Calculated properties

Compound	Symmetry	Case	Method	Remark	Result
amorphous SiO_x (x = 1.75) in a supercell of composition Si₄₀O₇₀	-	one N2 molecule, deepest energy well in a single cell, centered 3.17 Å from the closest atom of the undisturbed matrix, with a closest contact of 3.17 Å between N and O	rev-vdW-DF2 on r²SCAN+rVV10 geometries	not checked against measurements; the glass is a bond-switching model	ΔE_sol (free gas → dissolved state, negative if exothermic) -0.28 eV
C2 Si1 Ti3	P6₃/mmc, No. 194	Hf incorporated on the Ti sublattice (Hf(Ti)), energetically preferred site among the inequivalent ones	PBEsol on r²SCAN geometries	not checked against measurements	dissolution energy of Hf with elemental bulk Hf and Ti as reference states 0.27 eV